First-principles data

With DFT-r2SCAN, we obtain for Ca2PbSn3Te6 (space group C2, monoclinic) a formation energy of -0.83 eV/atom.

With PET-OMat-S (machine-learned potential), we obtain for Ag3PtSb4Yb4 (space group P-43m, cubic) a formation energy of -0.62 eV/atom.

With optPBE-vdW, we obtain for CaGeMg (space group P4/nmm, tetragonal) a formation energy of -0.60 eV/atom.

With DFT-HSE06, we obtain for ClKO2Se (space group P2_1/m, monoclinic) a formation energy of -1.17 eV/atom.

With rVV10, we obtain for Cd2S3Se3Zn4 (space group P3m1, trigonal) (remark: doubtful: it includes the strain energy of another functional's geometry) a formation energy of -0.70 eV/atom.

With RPA@r2SCAN, we obtain for BiOF (space group P3m1) a formation energy of -1.56 eV/atom.

Calculations on NbS6Ta5 (space group P-31m, trigonal) with DFT-r2SCAN yield a formation energy of -0.86 eV/atom.

With MS-B86bl, we obtain for SrCaIr2Fe2Ge4 (space group C222) (remark: doubtful: it includes the strain energy of another functional's geometry) a formation energy of -0.44 eV/atom.

Calculations on MgCoNi2C (space group P4/mmm) with DFT (LDA) (remark: doubtful: it includes the strain energy of another functional's geometry) yield a formation energy of -0.16 eV/atom.

With DFT (LDA), we obtain for Ca4GeSi (space group R-3m, rhombohedral) a formation energy of -0.57 eV/atom.

With DFT-HSE06, we obtain for La4In2O (space group I4/mmm) a formation energy of -1.19 eV/atom.

With DFT-r2SCAN, we obtain for PbCdSe2 (space group R3m) a formation energy of -0.59 eV/atom.